Computed values

[MS2] 1T-VTe2 (P-3m1): average DOS within approximately ±0.2 eV of the Fermi level = 0.539 states/eV per atom, ⟨v_F⟩ = 3.202 10⁵ m/s, spin polarization near the Fermi level = 57.16 %, largest single-site spin moment (m_max) = 1.327 μB
[DFT (PBE)] CaIrO3 (Cmcm), at 8 GPa (remark: doubtful): average DOS within approximately ±0.2 eV of the Fermi level = 0.576 states/eV per atom, largest single-site spin moment (m_max) = 0.315 μB
[DFT (PBEsol)] CoNi2Cu (R3m, No. 160), [11-20] axis strained uniaxially by -2.4%: average DOS within approximately ±0.2 eV of the Fermi level = 1.077 states/eV per atom, ⟨v_F⟩ = 2.860 10⁵ m/s, spin polarization near the Fermi level = -66.15 %, largest single-site spin moment (m_max) = 1.636 μB
[LDA (VWN)] LiLaGeP2 (Pmmm, No. 47), fixed LiLaSnP2 cell: average DOS within approximately ±0.2 eV of the Fermi level = 0.314 states/eV per atom
[DFT (PBEsol)] Rb2TeBrF6 (Fm-3m, No. 225): average DOS within approximately ±0.2 eV of the Fermi level = 0.389 states/eV per atom
[LAK] Cr3MnSi4 (R3, No. 146), (0001) in-plane biaxial strain of -1.6%: average DOS within approximately ±0.2 eV of the Fermi level = 0.503 states/eV per atom, spin polarization near the Fermi level = 25.77 %
[DFT-LDA] Pb2Si3C4Ge (R3m, No. 160), fixed Sn2Si3C4Ge cell: average DOS within approximately ±0.2 eV of the Fermi level = 0.200 states/eV per atom
[DFT (PBE)] CaZn5 (P6/mmm): average DOS within approximately ±0.2 eV of the Fermi level = 0.356 states/eV per atom